{"compound": "ordered Ta0.5Nb0.5S2", "space_group": "P-3m1", "system": "(0001)-plane biaxial strain: -2%", "method": "r2SCAN+D3(BJ)", "lattice constant a [Å]": 3.259, "lattice constant c [Å]": 24.18, "density [g/cm³]": 6.005, "mean distance to the nearest neighbour [Å]": 2.452, "shortest distance from Ta to its first shell of neighbours [Å]": 2.450, "longest distance from Ta to its first shell of neighbours [Å]": 2.451}
{"compound": "La6In2C", "space_group": "Fm-3m", "method": "DFT (r2SCAN)", "lattice constant a [Å]": 10.35, "density [g/cm³]": 6.449, "mean distance to the nearest neighbour [Å]": 2.784, "shortest distance from C to its first shell of neighbours [Å]": 2.534, "longest distance from C to its first shell of neighbours [Å]": 2.534}